{"formula": "As4Se3", "sg": "R-3m", "case": "+0.75% uniaxial strain along [1-100]", "xc": "r2SCAN+D3(BJ)", "average transverse strain [%]": -0.367}
{"formula": "Mg6NiPtPd4", "sg": "I4/mmm", "case": "+0.8% uniaxial strain along [001]", "xc": "DFT-r2SCAN", "average transverse strain [%]": -0.300}
{"formula": "hexagonal YTeH", "sg": "P-6m2", "case": "uniaxial strain ε = -1.2% along [0001]", "xc": "DFT-r2SCAN", "average transverse strain [%]": 0.261}
{"formula": "red zinc diphosphide", "case": "uniaxial strain ε = -0.75% along [001]", "xc": "DFT-r2SCAN", "average transverse strain [%]": 0.204}
{"formula": "Ir2Ni", "sg": "P-3m1", "case": "+2% uniaxial strain along [11-20]", "xc": "DFT-r2SCAN", "average transverse strain [%]": -0.522}
{"formula": "trigonal ordered Nb0.5Ta0.5SiC2", "sg": "P3m1", "case": "uniaxial strain ε = -0.8% along [11-20]", "xc": "DFT-r2SCAN", "average transverse strain [%]": 0.186}
{"formula": "VPbO2", "sg": "R-3m", "case": "+3% uniaxial strain along [1-100]", "xc": "DFT-PBEsol", "average transverse strain [%]": -1.278}
{"formula": "rhombohedral CuPtF6", "sg": "R-3", "case": "uniaxial strain ε = -1% along [0001]", "xc": "DFT-r2SCAN", "average transverse strain [%]": 0.535}
{"formula": "Ti6O", "sg": "P-31m", "case": "-2% uniaxial strain along [11-20]", "xc": "DFT-r2SCAN", "average transverse strain [%]": 0.640}
{"formula": "trigonal ordered Sc0.25Ga0.25Al0.5N", "sg": "P3m1", "case": "uniaxial strain ε = +1% along [0001]", "xc": "DFT-r2SCAN", "average transverse strain [%]": -0.243}
{"formula": "rutile iridium(IV) oxide", "case": "uniaxial strain ε = -1.5% along [001]", "xc": "DFT-r2SCAN", "average transverse strain [%]": 0.533}
{"formula": "rhombohedral Ra2AsI", "sg": "R-3m", "case": "uniaxial strain ε = -1% along [11-20]", "xc": "DFT-r2SCAN", "average transverse strain [%]": 0.291}
{"formula": "WZ indium monophosphide", "case": "uniaxial strain ε = +0.5% along [1-100]", "xc": "DFT-r2SCAN", "average transverse strain [%]": -0.137}
{"formula": "MgLa3Y2", "sg": "P4/mmm", "case": "-1.5% uniaxial strain along [110]", "xc": "DFT-PBEsol", "average transverse strain [%]": 0.544}
{"formula": "rhombohedral Mo2Cr3Fe", "sg": "R-3m", "case": "uniaxial strain ε = -1.5% along [11-20]", "xc": "DFT-r2SCAN", "average transverse strain [%]": 0.516}
{"formula": "trigonal SnHgS2", "sg": "P3m1", "case": "uniaxial strain ε = +1.5% along [11-20]", "xc": "DFT-HSE06", "average transverse strain [%]": -0.743}